Relaxed structures from a DFT study of Zn on Al's site near the interface of amorphous Al2O3 on amorphous In3GaZn2O8

They can include metastable forms and reference structures, such as a clean host or a free molecule. Learned potentials proposed many of the starting structures, and made any amorphous part.

A periodic cell (Al103Ga20In60O316Zn41, charge -1), relaxed in HSE06:
540
Lattice="11 11 0 -11 11 0 0 0 26.1985" pbc="T T T"
O -3.463 9.47 0.241
O 7.545 9.462 0.237
O 0.327 10.067 0.205
O 0.331 21.05 0.2
In -2.753 3.523 0.393
In -2.757 14.522 0.389
O -5.465 7.184 0.618
O 5.527 7.183 0.608
In 2.584 3.74 0.663
In 2.579 14.749 0.657
Zn -4.066 11.231 0.804
Zn 6.938 11.224 0.794
Zn -7.387 11.328 0.773
Zn 3.592 11.335 0.763
O -1.755 5.166 1.028
Ga -5.259 5.299 1.048
O -1.757 16.158 1.031
Ga -5.258 16.301 1.044
In 3.457 7.46 1.091
O 1.304 7.711 1.134
In -1.622 9.09 1.081
O -5.005 14.188 1.133
O 5.988 14.194 1.134
In 3.466 18.458 1.102
O 1.314 18.706 1.135
In -1.61 20.083 1.069
O 3.872 5.215 1.413
In 0.102 6.003 1.422
O 3.869 16.219 1.415
In 0.101 17.006 1.411
Zn 0.06 2.395 1.619
Zn 0.052 13.405 1.612
O -1.813 2.252 1.699
O -7.726 9.663 1.749
O 3.266 9.669 1.74
O -1.821 13.254 1.707
Zn -9.664 9.709 1.949
O -7.695 13.022 1.921
O 3.295 13.028 1.911
Zn 1.329 9.714 1.953
O 1.055 3.953 2.275
O 1.052 14.962 2.267
O -1.545 7.486 2.4
O -5.139 11.129 2.426
O 5.866 11.118 2.415
O -1.512 18.475 2.38
O -2.145 10.495 2.577
O 8.866 10.488 2.568
O -10.13 11.776 2.574
O 0.866 11.789 2.576
Zn -2.534 5.721 2.728
O -4.461 16.668 2.743
Zn -2.519 16.714 2.74
O -4.472 5.664 2.753
In -5.636 13.129 2.775
In 5.362 13.112 2.761
O 3.902 7.256 3.14
O -7.084 7.253 3.156
Zn 4.124 5.172 3.423
Zn 4.134 16.154 3.425
Zn -2.124 2.699 3.532
Ga -0.674 11.078 3.502
Ga 10.326 11.068 3.511
Ga -8.648 12.521 3.48
Ga 2.353 12.535 3.479
Zn -2.127 13.697 3.543
O 0.562 6.482 3.598
In -6.743 9.425 3.589
O 0.246 9.43 3.631
In 4.252 9.428 3.577
O 0.584 17.483 3.604
O 0.259 20.427 3.633
O 7.166 12.949 3.942
O -1.562 4.482 4.02
O -3.843 12.953 3.957
O -1.551 15.478 4.037
Ga -0.805 7.718 4.108
In 7.255 10.693 4.144
Ga -0.783 18.72 4.097
O -4.863 8.924 4.192
O 6.129 8.926 4.192
In -3.742 10.694 4.164
O -6.259 14.509 4.18
O 4.744 14.484 4.16
In 0.647 4.413 4.313
Zn 2.305 7.084 4.288
O -7.479 11.324 4.296
O 3.535 11.34 4.276
In 0.656 15.419 4.309
Zn 2.324 18.077 4.308
O -0.957 1.475 4.605
In -4.573 6.897 4.588
In 6.443 6.896 4.576
O -0.983 12.459 4.613
O 2.659 5.251 4.83
O 2.681 16.243 4.838
O 1.776 2.563 4.885
O 1.771 13.564 4.894
O -2.466 7.125 4.994
O -2.453 18.152 4.956
O -8.06 8.678 5.239
O 2.922 8.69 5.208
Zn 1.164 9.473 5.394
Zn 1.187 20.477 5.392
O -2.184 10.156 5.603
O 8.83 10.176 5.565
In -4.691 13.881 5.625
In 6.297 13.877 5.605
O -4.154 4.988 5.676
O -4.12 15.995 5.674
O -0.171 8.077 5.879
O -0.158 19.09 5.881
O -4.647 11.48 6.003
Zn 4.324 11.508 6.038
O 6.349 11.502 5.983
In -2.049 4.966 6.053
Zn -6.666 11.489 6.052
In -2.021 15.923 6.089
In 3.116 3.877 6.227
O 5.135 6.906 6.22
O 0.101 4.845 6.281
O -5.843 6.928 6.267
In 3.075 14.886 6.27
O 0.136 15.853 6.284
Zn 1.167 1.576 6.526
In -1.854 12.031 6.501
In 9.142 12.049 6.472
Zn 1.168 12.572 6.541
O -6.486 13.375 6.605
O 4.499 13.395 6.607
O -2.901 2.942 6.745
In -2.118 8.395 6.845
O -2.905 13.93 6.759
In -2.12 19.395 6.792
O -9.829 10.644 6.878
O 1.165 10.639 6.881
Zn 0.363 6.561 7.065
In -7.116 8.24 7.132
In 3.879 8.24 7.086
Zn 0.36 17.573 7.071
Zn -5.155 5.457 7.311
Zn -5.145 16.469 7.293
O -0.409 13.065 7.439
O -0.408 2.029 7.475
O -1.668 6.394 7.633
O -6.673 10.267 7.605
O 4.324 10.265 7.569
O -1.662 17.418 7.609
O 2.123 2.808 7.75
O 1.778 7.743 7.843
O 2.114 13.799 7.795
O 7.16 8.725 7.888
O 1.771 18.75 7.879
O -3.831 8.727 7.968
In 6.44 10.744 7.982
In -4.548 10.751 8.017
O 4.163 4.693 8.058
O 4.146 15.702 8.078
Ga 0.932 9.454 8.237
Ga 0.927 20.462 8.234
O -2.629 11.543 8.428
O 8.356 11.548 8.385
In -6.994 13.514 8.697
In 4.001 13.491 8.705
O -0.816 9.091 8.762
In 7.764 13.763 8.848
O -0.825 20.151 8.795
O -4.2 4.801 8.912
O -5.028 12.717 8.94
O 5.952 12.697 8.934
In -3.206 13.79 8.885
O -4.197 15.849 8.906
In 0.351 2.994 9.096
In 0.316 13.978 9.124
Zn -2.388 5.576 9.245
O -6.635 7.994 9.22
O 4.38 7.986 9.158
Zn -2.357 16.597 9.251
O -1.553 14.868 9.588
O -1.582 3.824 9.705
Zn 2.242 7.488 9.794
In 6.546 8.097 9.774
O -9.18 9.621 9.849
O 1.853 9.586 9.837
In 3.991 10.028 9.844
Zn 2.221 18.489 9.838
In -4.465 8.119 9.858
In -7.043 10.065 9.858
O -7.717 12.02 9.945
In 4.803 5.207 10.024
O 3.344 11.978 9.96
In 4.752 16.209 10.039
O 6.102 10.119 10.138
O -4.933 10.147 10.179
In -1.727 11.118 10.237
In 9.259 11.085 10.18
O -0.032 12.191 10.219
O -0.119 1.292 10.319
Ga -0.891 8.05 10.33
O 1.766 3.779 10.371
O -2.534 7.181 10.401
O 1.711 14.775 10.442
O -2.526 18.228 10.368
Ga -0.881 19.079 10.352
O 0.479 6.904 10.613
Zn -9.462 11.439 10.653
Zn 1.608 11.409 10.666
O -6.427 14.258 10.703
O 4.547 14.254 10.713
O 0.466 17.909 10.658
Zn -5.056 12.627 10.927
Zn 5.919 12.606 10.926
O -3.016 12.693 10.916
O 7.954 12.669 10.882
O 3.173 6.319 11.027
O -5.04 6.488 11.121
O 5.959 6.542 11.089
O 3.142 17.296 11.061
O -1.195 9.501 11.518
O -1.163 20.539 11.531
Ga -8.062 13.851 11.559
Ga 2.925 13.875 11.594
In 1.359 5.35 11.824
In -1.813 2.968 11.878
In 1.275 16.312 11.882
O -7.291 9.504 12.011
O 3.739 9.509 12.018
Zn -3.162 17.473 12.134
Zn -3.182 6.414 12.154
In -6.562 7.447 12.289
In 4.452 7.447 12.297
O -8.908 12.372 12.287
O 2.123 12.367 12.301
In -2.018 13.882 12.273
O -0.192 4.005 12.424
O -3.174 15.61 12.459
O -3.075 4.548 12.616
O -0.296 14.938 12.567
O -4.799 8.488 12.733
O -5.663 12.164 12.672
O 5.386 12.168 12.703
O 2.843 4.181 12.816
O 6.193 8.467 12.803
Zn -5.477 10.285 12.784
Zn 5.54 10.276 12.855
O 2.838 15.177 12.879
O -0.971 1.425 13.314
Ga -1.093 8.97 13.308
O -0.918 12.284 13.332
Ga -1.087 20.004 13.323
O -2.316 7.577 13.506
O -2.294 18.618 13.495
Ga 0.849 1.465 13.598
Ga 0.887 12.454 13.621
O 0.613 8.398 13.745
In -8.536 9.443 13.67
In 2.474 9.428 13.666
O 0.613 19.413 13.776
O 0.848 5.692 13.994
O 3.383 7.508 14.023
O 0.805 16.709 14.002
O 3.404 18.529 14.024
Al -0.065 4.232 14.147
Ga -5.09 12.971 14.202
Ga 5.912 13.021 14.211
O -3.248 13.3 14.211
O 5.668 14.863 14.247
Al -3.49 4.212 14.295
Al -0.034 15.218 14.272
Zn -3.729 15.349 14.255
Zn 3.677 4.43 14.435
O -5.574 14.722 14.434
Zn 3.837 15.447 14.403
O 7.712 13.416 14.464
In -3.885 8.48 14.605
O -9.618 10.986 14.56
O 1.402 10.959 14.566
O 0.941 2.913 14.735
In 7.117 8.422 14.653
O -4.651 10.419 14.691
O 6.384 10.411 14.712
O -1.587 9.914 14.839
O 0.98 13.876 14.779
O 9.444 9.969 14.851
O -1.569 4.496 15.037
Al 0.736 7.097 14.951
Al 0.714 18.109 14.979
In -1.843 12.064 15.225
In 9.15 12.094 15.222
O -3.733 5.695 15.368
O -1.378 15.445 15.408
O -3.701 16.872 15.48
O -7.947 9.382 15.742
O 3.066 9.37 15.744
O -0.806 7.253 15.865
Al -7.373 7.63 15.866
Al 3.622 7.629 15.879
O 5.272 12.557 15.936
O 4.052 16.771 15.922
O -0.816 18.29 15.909
O 4.032 5.785 15.959
Al -2.037 5.968 15.956
O -5.385 7.674 15.968
O 5.576 7.716 16.015
O -5.707 12.527 15.959
Al -2.027 16.985 16.078
O 1.895 6.882 16.229
O 1.914 17.864 16.217
O 2.991 3.546 16.306
Al -1.24 8.955 16.317
Al -9.174 10.55 16.27
Al 1.834 10.521 16.271
Al -4.828 11.032 16.31
Al 6.169 11.048 16.31
O 3.053 14.523 16.291
Al -1.247 20.002 16.336
Al -5.237 5.854 16.412
Al 1.218 2.671 16.499
Al 5.747 5.901 16.47
Al 1.255 13.631 16.549
O -2.928 8.462 16.638
O -0.613 2.091 16.685
Al 2.372 5.216 16.745
O 8.065 8.535 16.671
O -0.583 13.047 16.709
Al 2.408 16.189 16.72
O -3.148 11.402 16.79
O 7.838 11.43 16.81
O 0.29 9.722 16.936
O 2.098 12.132 16.885
O -8.954 12.172 16.879
Al -6.415 13.895 16.894
O 0.289 20.758 16.945
Al 4.57 13.857 16.961
O 0.64 4.332 17.065
O 0.725 15.324 17.064
O 5.749 15.181 17.231
Al -1.212 14.648 17.256
O -5.262 15.222 17.262
Al -1.218 3.599 17.413
O -5.497 9.839 17.417
O 5.492 9.877 17.444
O -2.111 5.179 17.542
Al -4.47 8.27 17.505
Al 6.529 8.308 17.539
O -2.107 16.233 17.692
O -2.953 13.926 17.765
O -7.169 7.768 17.869
O 3.82 7.767 17.904
O 8.05 13.911 17.855
O -4.388 6.41 17.984
O -4.412 17.459 18.03
Al -3.732 4.48 18.127
Al -3.736 15.476 18.145
O -8.411 10.304 18.218
O 2.579 10.267 18.245
Al -6.931 9.421 18.338
Al -3.075 12.28 18.319
Al 4.073 9.417 18.366
Al 7.917 12.256 18.362
O -6.781 13.083 18.419
O 2.523 5.33 18.492
O 4.222 13.039 18.462
O 2.568 16.321 18.471
Al 0.82 9.639 18.677
Al 2.559 12.142 18.713
Al -8.428 12.19 18.687
Al 0.829 20.661 18.678
O 1.428 2.597 18.833
O 1.448 13.58 18.786
Al 2.683 6.989 18.99
Al 2.684 17.986 18.956
Al 1.08 4.394 19.103
O -4.525 11.659 19.143
O -0.776 14.531 19.117
Al 1.091 15.391 19.051
O -0.797 3.52 19.205
O 1.302 8.027 19.193
O 6.477 11.648 19.194
O 1.322 19.048 19.17
O -4.199 8.557 19.258
O 6.812 8.589 19.291
O -0.87 9.121 19.272
O -0.861 20.127 19.268
O -1.685 11.932 19.357
O 9.327 11.918 19.378
O 0.056 16.803 19.438
O 0.017 5.785 19.467
Al -0.121 12.889 19.491
Al -0.11 1.874 19.556
O -10.236 11.225 19.586
O 0.754 11.225 19.556
Al -3.807 6.834 19.71
Al -3.801 17.852 19.727
O -3.515 4.78 19.885
Al -0.362 7.472 19.925
Al -5.92 12.603 19.936
O -3.535 15.77 19.897
Al -1.569 16.077 19.868
Al -0.35 18.477 19.906
Al -1.582 5.071 19.972
Al 5.072 12.583 19.981
O -2.085 17.846 20.038
O -2.097 6.84 20.055
O -6.49 9.407 20.131
O 4.512 9.404 20.16
Al -1.533 10.403 20.247
Al -4.64 10.039 20.265
Al 6.364 10.046 20.308
Al 9.473 10.386 20.267
O -7.64 11.943 20.37
O 3.342 11.918 20.407
O 3.413 6.818 20.581
O 3.409 17.822 20.552
O 1.808 4.353 20.93
O -5.092 6.432 20.889
O 5.918 6.443 20.911
O 1.822 15.339 20.892
O -3.047 10.245 21.043
O -5.112 13.881 20.97
O 5.894 13.884 20.979
O 7.963 10.259 21.081
O 0.426 12.937 21.246
O 0.428 1.925 21.297
Al -6.202 7.816 21.293
Al 4.809 7.817 21.315
Al -4.873 15.679 21.323
Al 6.112 15.681 21.336
O -5.441 11.416 21.36
O 5.554 11.419 21.402
Al 3.767 10.521 21.486
Al -7.21 10.556 21.453
Al -10.066 11.21 21.472
Al 0.922 11.226 21.45
O -1.18 4.658 21.646
O 0.125 7.461 21.638
O -8.915 9.873 21.561
O 2.05 9.864 21.554
O -1.183 15.671 21.578
Al 2.917 16.527 21.634
O 0.134 18.475 21.618
Al 2.921 5.532 21.671
O -0.619 10.442 21.733
O 10.397 10.421 21.748
O -4.867 8.841 21.96
O 6.14 8.85 21.987
Al 1.35 3.126 22.105
Al 1.342 14.129 22.073
O 4.332 4.602 22.231
O 4.335 15.612 22.218
Al -4.51 12.722 22.292
Al 6.488 12.732 22.308
Al 1.671 8.191 22.396
Al 1.685 19.178 22.387
Al 0.087 5.784 22.532
Al 0.074 16.782 22.479
O -7.407 8.269 22.593
O 3.593 8.314 22.594
Al -3.472 9.616 22.63
Al 7.537 9.617 22.661
O -2.851 13.324 22.679
O 8.146 13.323 22.705
O -3.842 4.88 22.844
O 1.857 6.341 22.822
O -3.841 15.876 22.837
O 1.846 17.317 22.79
Al -2.197 4.131 22.998
O -8.267 13.425 23.018
O 2.729 13.451 23.012
Al -2.183 15.148 22.954
O -7.03 10.945 23.273
O 3.952 10.951 23.291
O 0.587 15.063 23.316
O 0.618 4.074 23.351
Al -0.591 10.02 23.422
O -10.009 11.426 23.447
O 0.984 11.454 23.424
Al -0.575 21.005 23.437
O -2.062 8.924 23.452
O -3.997 11.109 23.545
Al -6.881 14.406 23.518
Al 4.114 14.428 23.519
O -2.052 19.918 23.47
O 7.013 11.113 23.578
O -5.437 13.399 23.685
O 5.558 13.413 23.692
O -1.238 16.904 23.717
O -1.227 5.913 23.759
O 0.707 8.839 23.862
Al -8.371 11.86 23.879
Al 2.616 11.889 23.872
O 0.721 19.817 23.858
O -6.034 6.441 24.114
O 4.972 6.47 24.087
Al -4.484 5.778 24.247
Al -6.896 7.91 24.218
Al 4.099 7.93 24.218
Al -2.47 12.543 24.245
Al -4.489 16.777 24.235
Al -5.606 10.814 24.327
Al 5.384 10.822 24.335
Al 8.512 12.504 24.258
Al -1.8 7.408 24.402
Al -1.796 18.389 24.398
O -1.671 3.374 24.613
O -1.199 11.336 24.555
O 9.805 11.326 24.567
O -1.681 14.379 24.59
O -3.49 7.139 24.834
O -5.658 9.113 24.808
O 5.341 9.123 24.817
O -3.487 18.13 24.833
Al 0.064 3.824 24.979
Al 0.057 14.827 24.955
O 2.772 8.058 25.349
Al 0.504 11.596 25.346
O -7.011 14.381 25.302
O 3.986 14.395 25.302
Al 0.516 0.587 25.354
O 2.782 19.044 25.353
O 2.321 11.614 25.544
O -4.415 4.641 25.597
Al 0.97 8.419 25.622
O -8.663 11.592 25.553
O -3.557 12.799 25.636
O 7.438 12.796 25.649
Al -5.333 13.577 25.587
Al 5.66 13.582 25.593
O -4.43 15.641 25.59
Al 0.983 19.399 25.617
O -0.788 7.793 25.783
Al -4.5 8.225 25.816
Al 6.502 8.22 25.811
O -5.825 11.758 25.819
O 5.164 11.768 25.823
O 0.42 13.311 25.849
O -0.774 18.766 25.775
O 0.443 2.303 25.857
O 1.011 4.917 25.989
O 1.004 15.917 25.97
